Calculated properties

trigonal Ni4O9Ta2 [P-3c1, trigonal], 600 K by r2SCAN+U → frequency at 50% cumulative lattice thermal conductivity 59 cm-1, frequency at 90% cumulative lattice thermal conductivity 124 cm-1
orthorhombic CuInTe2 [Pmn2_1, orthorhombic], 300 K by r2SCAN+rVV10 → frequency at 50% cumulative lattice thermal conductivity 27 cm-1, frequency at 90% cumulative lattice thermal conductivity 64 cm-1
monoclinic AuSbSe [Cm, monoclinic], 300 K by r2SCAN+rVV10 → frequency at 50% cumulative lattice thermal conductivity 40 cm-1, frequency at 90% cumulative lattice thermal conductivity 68 cm-1
orthorhombic BCo2Fe [Pnma, orthorhombic], 300 K by r²SCAN → frequency at 50% cumulative lattice thermal conductivity 99 cm-1, frequency at 90% cumulative lattice thermal conductivity 209 cm-1